Computed values

| compound | system | theory | remark | net Bader charge of the oxygen atom in the ground state [e] | q_Bader(O) with the core hole (hole charge included) [e] |
|---|---|---|---|---|---|
| hydroxylated α-cristobalite SiO2(101) (single silanols, 4.9 OH/nm²) | surface O atom (bonded to Si, and to Si of the adsorbate; 0.4 Å below the adsorbate-free surface's top heavy atom) beside the adsorbed product of the step O-SiPh(OMe)2* + H2O → O-SiPh(OH)(OMe)* + MeOH (earlier: SiPh(OMe)3 binds at O-H and loses OMe as MeOH), adsorption density 0.61 nm⁻² | r²SCAN on r²SCAN+rVV10 geometries | the product may have lower forms | -1.63 | -0.91 |